- Ni [Cmcm]: rSCAN (remark: doubtful: it includes the strain energy of another functional's geometry) energy relative to fcc 226.9 meV per atom
- Au [Im-3m]: PET-OMat-S (machine-learned potential) energy relative to fcc -6.05 meV per atom
- Pd [Cmcm]: MEAM (force field) energy relative to fcc 190.5 meV per atom
- Mo [P6_3/mmc]: MS2 (remark: doubtful: it includes the strain energy of another functional's geometry) energy relative to fcc 21.72 meV per atom